{"compound": "Hf2OSe", "space_group": "P6_3/mmc, no. 194", "method": "HSE06", "theoretical electronic band gap [eV]": 0.00}
{"compound": "Sn5Ge4Pb3", "space_group": "Cm, no. 8", "method": "HSEsol", "theoretical electronic band gap [eV]": 0.00}
{"compound": "Hg-La-Sc-Cd compound HgLaScCd", "space_group": "F-43m, no. 216", "method": "HSE06", "theoretical electronic band gap [eV]": 0.00}
{"compound": "Nb2O5 (niobium pentoxide)", "space_group": "C2/m, no. 12", "method": "HSE06", "theoretical electronic band gap [eV]": 4.00, "measured": "Nb2O5 (phase not stated): band gap = 3.4 eV (n-type)"}